Simulation summary

CH(CH2CH3)CH2CH2CH2CH2 ring adsorbed on Al/Ru-terminated RuAl(110) by rev-vdW-DF2 (remark: this method missed its lab check on binding energies) → harmonic ΔG_ads at 200 °C, 10 Pa 0.25 eV, harmonic ΔG_ads at 300 °C, 10 Pa 0.53 eV, harmonic ΔG_ads at 400 °C, 10 Pa 0.79 eV